Computed values

When In2Se3-oct on Bi2Te2S is calculated with HSE06 with a spin-orbit shift, the calculated lower sheet's gap is 0.576 eV and the calculated upper sheet's gap is 1.504 eV.
When the 2D heterostructure BiTeCl/SnS2 is calculated with HSE06 with a spin-orbit shift, the calculated lower sheet's gap is 2.457 eV and the calculated upper sheet's gap is 1.337 eV.